Within a collision-limit estimate on CCSD(T)//PBE0-D3(BJ), the gas-phase reaction SePh2 → SePh + Ph (remark: not checked against measurements) is found to have a log10 of the upper limit to the high-pressure-limit rate constant (s⁻¹) at 200 °C of -14.8, a log10 of the upper limit to the high-pressure-limit rate constant (s⁻¹) at 300 °C of -8.9 and a log10 of the upper limit to the high-pressure-limit rate constant (s⁻¹) at 400 °C of -4.7. Within ωB97M-V/SMD//B3LYP-D4, H₂SO₄ attack on a TaO(OH)₂-OTaO(OH)₂ cluster representing Ta₂O₅ with Ta–O bond rupture in aqueous medium (explicit solvation by 3 extra waters, 1 molar etchant in preassociated form, bond from metal to entering group formed first) (remark: this method missed its lab check; in ωB97M-V/SMD it lies below a neighboring minimum, so is no barrier from that side; includes the metal's uptake of water; the metal may hold too few waters; forms with a further bridge, which can be much lower, were left out) is found to have a free energy of the H-transfer transition state TS3 relative to the isolated reactants at 25 °C of -90.1 kJ/mol. Within LAK + Boltzmann transport with a constant mean free path, β′-RuNb (r2SCAN-optimized geometry) (remark: the same calculation in r2SCAN missed its lab check; the lattice has imaginary phonons at 295 K in one or more functionals; the mean Hall coefficient's sign depends on the scattering that is assumed) is found to have an ordinary RH at 295 K (H ∥ a, low-field limit, negative if electron-like) of -0.425 ×10⁻¹⁰ m³/C, an initial slope dρ_H/dB of the ordinary Hall resistivity at 295 K for B ∥ c (negative if electron-like) of -0.613 ×10⁻¹⁰ m³/C and an ordinary Hall coefficient R0 in the weak-field limit at 295 K, averaged over directions (negative for electron-like carriers) of -0.488 ×10⁻¹⁰ m³/C. the reaction Pt(CH3)3Cp(g) + 2 H2(g) → Pt(s) + CpH(g) + 3 CH4(g) was studied in r2SCAN+rVV10//rev-vdW-DF2 (remark: this method missed its lab check, putting depositions too far uphill), where its ΔE_elec of reaction equals -3.51 eV, its Gibbs free energy of reaction at 200 °C and 1 bar partial pressure of each gas equals -3.89 eV, its Gibbs free energy of reaction at 300 °C and 1 bar partial pressure of each gas equals -4.01 eV and its Gibbs free energy of reaction at 400 °C and 1 bar partial pressure of each gas equals -4.12 eV.